Simulation summary

r2SCAN+rVV10 predicts that La₅Te₆ (space group C2/m, #12) has a mean Bader charge (La) of 1.59 e and a mean Bader charge (Te) of -1.33 e.